With DFT (r2SCAN), we obtain for Cd₂HgSSe₂ in Cmc2₁ a hole mass (harmonic mean over directions) of 0.229 m_e. With DFT (r2SCAN), we obtain for In₅GaP₄Sb₂ in Pmm2 (remark: doubtful: the gap is so narrow that the bands may be inverted) a hole mass (harmonic mean over directions) of 0.075 m_e. Calculations on ordered W₀.₇₅Mo₀.₂₅O₃ in Pmm2 (ε_biax = +0.5% in the (010) plane) with DFT (PBEsol) (remark: doubtful) yield a hole mass (harmonic mean over directions) of 1.649 m_e. With r²SCAN+D3(BJ), we obtain for MgAl₂GeO₆ in P3̄m1 a hole mass (harmonic mean over directions) of 1.268 m_e and a median energy of the optical transitions of 11.31 eV. With DFT (PBEsol), we obtain for KGaGeO₄ in I4̄ (uniaxial strain ∥ [110]: -1%) (remark: doubtful) a hole mass (harmonic mean over directions) of 4.037 m_e. Calculations on C₃₄H₅₄S₂ in P1̄ with rVV10 yield a hole mass (harmonic mean over directions) of 3.230 m_e. Calculations on C₆H₆Te₆ in P2₁/c with r²SCAN+D3(BJ) (remark: doubtful) yield a hole mass (harmonic mean over directions) of 1.635 m_e. With DFT (PBEsol), we obtain for Be₃Zn₄S₅Se₂ in R3m (shear strain of +6.75% between the [11̄00] and [0001] directions) a hole mass (harmonic mean over directions) of 0.503 m_e, an energy relative to the unstrained cell of 8.835 meV/atom and a shear stress of 2.330 GPa. Calculations on NaLiZnS2 in P3m1 (+0.75% biaxial strain in the (0001) plane) with TASK yield a hole mass (harmonic mean over directions) of 0.981 m_e. Calculations on Ca6STeSe4 in C2/m with DFT (PBEsol) yield a hole mass (harmonic mean over directions) of 0.406 m_e. Calculations on NaPb₄Ta₃O₁₂ in Im3̄m (same cell size and shape as NaBa₄Ta₃O₁₂) with DFT (r2SCAN) yield a hole mass (harmonic mean over directions) of 0.646 m_e. Calculations on SbGaCl₆ in R3̄ with DFT-LDA yield a hole mass (harmonic mean over directions) of 1.553 m_e. Calculations on ordered Ga₀.₁₂₅Al₀.₈₇₅P₀.₂₅As₀.₇₅ in Pm (ε_biax = -2% in the (100) plane) with DFT (PBEsol) yield a hole mass (harmonic mean over directions) of 0.259 m_e, an energy relative to the unstrained cell of 7.687 meV/atom and a mean in-plane stress, positive in tension of -2.788 GPa. Calculations on CdBiAsO₅ in P1̄ (ε_biax = -3% in the (001) plane) with DFT (PBEsol) (remark: doubtful) yield a hole mass (harmonic mean over directions) of 1.809 m_e. Calculations on SrLuCuS2Se in Cmcm with DFT (r2SCAN) yield a hole mass (harmonic mean over directions) of 0.617 m_e. With GLLB-SC, we obtain for ordered Ga₀.₂₅Al₀.₇₅Sb in P4̄3m a hole mass (harmonic mean over directions) of 0.172 m_e. With MGGAC, we obtain for ZrHfSnSe₆ in P3m1 a hole mass (harmonic mean over directions) of 0.611 m_e. With hybrid DFT (HSE06), we obtain for Li₂Ti₇Nb₆O₃₀ in P3 (remark: doubtful) a hole mass (harmonic mean over directions) of 2.913 m_e. With mBEEF, we obtain for Sn₂TiO₄ in P4₂/mbc (uniaxial strain ∥ [110]: -1.5%) a hole mass (harmonic mean over directions) of 0.882 m_e. With DFT (r2SCAN), we obtain for monoclinic CaGe₂O₅ (at 8 GPa) a hole mass (harmonic mean over directions) of 2.617 m_e and a median energy of the optical transitions of 11.09 eV. With rev-vdW-DF2, we obtain for Pb₅GeO₈ in P1̄ (ε_biax = -1% in the (001) plane) (remark: doubtful) a hole mass (harmonic mean over directions) of 2.058 m_e. Calculations on LuSiO in R3̄m with vdW-DF2 yield a hole mass (harmonic mean over directions) of 0.586 m_e. With hybrid DFT (HSE06), we obtain for BaGa₂PbO₆ in R3̄ (remark: doubtful) a hole mass (harmonic mean over directions) of 1.847 m_e. With r²SCAN+D3(BJ), we obtain for C₁₈H₁₄O₂Se₂ in P1̄ (remark: doubtful) a hole mass (harmonic mean over directions) of 1.493 m_e.